Calculated properties

H-atom loss on electron ionization of gaseous NH2F (products: NHF⁺ + H + 2 e⁻) by r²SCAN-D4//ωB97X-D3(BJ) (remark: not checked against measurements; a ground state's spin is unsure) → thermochemical threshold energy at 0 K 15.36 eV
gas-phase dissociative ionization e⁻ + SnMe2(NH2) → SnMe2 + NH2⁺ + 2 e⁻ by r²SCAN-D4//ωB97X-D3(BJ) (remark: not checked against measurements) → thermochemical threshold energy at 0 K 13.22 eV
SnH(NH2)⁻ formation through loss of neutral NH2 in DEA to gaseous SnH(NH2)2 by CCSD(T)//ωB97X-D3(BJ) (remark: not checked against measurements) → thermochemical threshold energy at 0 K 1.02 eV
loss of O⁻ from WO2Cl on gas-phase electron attachment to leave neutral WOCl by PBE0-D3(BJ)//ωB97X-D3(BJ) (remark: not checked against measurements) → thermochemical threshold energy at 0 K 5.56 eV
loss of Cl⁻ from PFCl on gas-phase electron attachment to leave neutral PF by CCSD(T)//ωB97X-D3(BJ) (remark: not checked against measurements) → thermochemical threshold energy at 0 K -0.11 eV
the gas-phase ion-pair formation e⁻ + ZrCl4(thf) → ZrCl4⁻ + THF⁺ + e⁻, thf: tetrahydrofuran by B2GP-PLYP-D3(BJ)//ωB97X-D3(BJ) (remark: not checked against measurements) → thermochemical threshold energy at 0 K 8.83 eV
gas-phase dissociative ionization e⁻ + BHEt2 → BEt2⁺ + H + 2 e⁻ by B2GP-PLYP-D3(BJ)//ωB97X-D3(BJ) (remark: not checked against measurements) → thermochemical threshold energy at 0 K 10.17 eV
dissociative electron attachment to gas-phase NbO(OH)3 forming OH⁻ and NbO(OH)2 by PBE0-D3(BJ)//ωB97X-D3(BJ) (remark: not checked against measurements) → thermochemical threshold energy at 0 K 3.43 eV